{"compound": "trigonal Sn2MgY3", "space_group": "P312", "method": "r2SCAN", "V/N [Å^3/atom]": 27}